With r²SCAN+rVV10, we obtain for Hf₅Se₈ (C2/m, monoclinic) a net spin moment of 0.0 μB per atom.